monoclinic Au4 Cr3 Pt1 in P2/m, No. 10 by r2SCAN → density of states within about 0.4 eV of the Fermi level 0.522 states/eV per atom, largest spin moment on one atom 3.830 μB